bare platinum(111) versus amorphous HfO2, OH coverage 6.7 nm⁻², initial uptake of MoO2Cl2 after the inhibitor 3-hexyne (100 Pa; a full layer wherever it stays), 10 Pa precursor partial pressure / transition-state theory on optB88-vdW//r2SCAN+rVV10 (no better than guessing on published processes) (remark: r2SCAN+rVV10 missed its lab check on sticking probabilities; first steps on ideal surfaces, not a film's selectivity; one patch of a glass that a learned potential made; the limits are for a further step that takes 1 s or no time; this approach missed its lab check on selectivity; uptake on Pt(111) is rough) / minimum log10 ratio of the uptake rate on Pt(111) to that on HfO2 at 250 °C -29.3 / minimum log10 ratio of the uptake rate on Pt(111) to that on HfO2 at 400 °C -26.6 / minimum log10 ratio of the uptake rate on Pt(111) to that on HfO2 at 550 °C -24.8 / upper bound for the uptake rate on Pt(111) relative to that on HfO2, as log10, at 250 °C -19.6 / upper bound for the uptake rate on Pt(111) relative to that on HfO2, as log10, at 400 °C -16.2 / upper bound for the uptake rate on Pt(111) relative to that on HfO2, as log10, at 550 °C -13.9